| Formula | Space group | Theory | Result |
|---|---|---|---|
| SrHg₂Sn₂ | I4/mmm | GGA-PBEsol | density of states within about 0.2 eV of the Fermi energy 0.285 states/eV per atom |
| WGeSi | Fdd2 | GGA-PBEsol | volume 14 Å³ per atom |